{"compound": "YInW2N6 (yttrium indium tungsten nitride)", "space_group": "No. 14", "method": "DFT (r2SCAN)", "formation energy from the elements [eV per atom]": -0.7}